Zn$_2$PtPd$_3$Ca$_4$ (space group C2) by SG4 => average volume per atom 20.8 Å^3/atom